Simulation summary

saddle point for the gas-phase WH(O)F<sub>3</sub> + H<sub>2</sub> → WH<sub>2</sub>(O)F<sub>2</sub> + HF protonolysis reaction, singlet path by ωB97X-V -> d(W–F) of the breaking bond 2.15 angstrom, W-F Mayer bond order (breaking bond) 0.45, breaking H–H bond length 0.97 angstrom, Mayer bond order of the breaking H-H bond 0.43, bond-forming W···H distance 1.90 angstrom, Mayer bond order of the developing tungsten–hydrogen bond 0.49
gas-phase protonolysis transition state [WOF<sub>4</sub> + CH<sub>3</sub>CH(CH<sub>3</sub>)OH → WO(CH<sub>3</sub>CH(CH<sub>3</sub>)O)F<sub>3</sub> + HF], singlet path by ωB97X-D3(BJ) -> d(W–F) of the breaking bond 2.22 angstrom, W-F Mayer bond order (breaking bond) 0.39, d(H–O) of the breaking bond 1.20 angstrom, H-O Mayer bond order (breaking bond) 0.46, bond-forming W···O distance 2.01 angstrom, Mayer bond order of the developing tungsten–oxygen bond 0.75
reactant complex of the gas-phase protolysis WOF<sub>4</sub> + CH<sub>3</sub>C(O)OH → WO(CH<sub>3</sub>C(O)O)F<sub>3</sub> + HF, singlet by ωB97X-D3(BJ) -> r(W–F) of the scissile bond 1.91 angstrom, Mayer bond order of the reaction's scissile W–F bond 0.81, r(H–O) of the scissile bond 0.99 angstrom, Mayer bond order of the reaction's scissile H–O bond 0.91, distance between the W and O atoms that become bonded in the reaction 2.31 angstrom, Mayer bond order of the new W–O bond made by the reaction 0.29
vapor-phase conversion of WHF<sub>5</sub> and SiH<sub>4</sub> into WH<sub>2</sub>F<sub>4</sub> and SiH<sub>3</sub>F by exchange of ligands by ωB97X-D3(BJ) -> W–F bond distance (reacting bond, first reactant) 1.84 angstrom, Mayer bond index for the W-F bond that reacts in the first reactant 1.08, Hirshfeld atomic charge on tungsten in reactant 1 0.91 e, second reactant's reacting Si–H bond length 1.48 angstrom, Mayer bond order (MBO) of the reactive Si–H bond in the second reactant 0.96, charge on the silicon centre in the second reactant by Hirshfeld partitioning 0.29 e
reactant complex for gas-phase abstraction from WOF<sub>4</sub> by GeH<sub>3</sub> to give WOF<sub>3</sub> and GeH<sub>3</sub>F, doublet by ωB97X-D3(BJ) -> r(W–F) of the scissile bond 1.86 angstrom, Mayer bond order of the reaction's scissile W–F bond 1.00, distance between the Ge and F atoms that become bonded in the reaction 3.23 angstrom, Mayer bond order of the new Ge–F bond made by the reaction 0.00
product adduct in the gas-phase ligand-exchange reaction of WH(O)F<sub>3</sub> with AlH<sub>3</sub> to give WH<sub>2</sub>(O)F<sub>2</sub> and AlH<sub>2</sub>F, singlet by ωB97X-V -> r(W–F) of the scissile bond 3.88 angstrom, Mayer bond order of the reaction's scissile W–F bond 0.00, r(Al–H) of the scissile bond 3.63 angstrom, Mayer bond order of the reaction's scissile Al–H bond 0.00, distance between the W and H atoms that become bonded in the reaction 1.68 angstrom, Mayer bond order of the new W–H bond made by the reaction 0.91